Computed values

Calculations on Sc4Rh2CoZn (space group R-3m, no. 166) with WC yield a density of states within about 0.4 eV of the Fermi energy of 0.563 states/eV per atom. Calculations on the neutral V_Br defect in a sheet of Bi2O2ClBr (-2% equibiaxial in-plane strain on a 24-atom cell, with the pure elements as reservoirs) with WC (remark: doubtful: it includes the strain energy of another functional's geometry) yield a ΔEf of 2.99 eV. With PET-MAD-S 1.6 (machine-learned potential), we obtain for a neutral Al-on-Sb antisite (next to 4 Al) in Ga2Al4P3Sb3 (space group Pm) (48-atom cell, from the pure elements) a ΔEf of 2.24 eV. With DFT (PBEsol), we obtain for Sn substituting for Ga (site 2 of 2) in Ti4AuGa3 (space group P4/mmm) (1 in 12) a density of states within about 0.4 eV of the Fermi energy of 0.780 states/eV per atom. Calculations on the (110) surface of Mg2NbPd3 (space group P4/mmm) (8.2 Å film) with SG4 yield a work function Φ of 4.11 eV. Calculations on KUO3 (space group Pm-3m, no. 221) with HSE06 hybrid DFT yield a calculated band gap Eg of 3.45 eV. Calculations on a (11-20)-oriented Mg2NiSi surface (space group P63/mmc, no. 194) (4.1-Å-thick slab) with r2SCAN meta-GGA yield a surface energy per unit area of 1.14 J/m². Calculations on the (11-20) surface of CoNi4Cu3 (space group P3m1) (6.2 Å film) with DFT (PBEsol) yield a surface energy per unit area of 2.43 J/m².